pristine Mo(110), Mo(CO)6 adsorbed on a full inhibitor layer of butanoic acid (bound by nPrCOOH → C4H7O* + O* + ½ H2; 3.9 per nm²), 1.54 nm² cell by r2SCAN+rVV10 (remark: not checked against measurements) => adsorption energy for molecular (undissociated) adsorption, negative if favourable -0.49 eV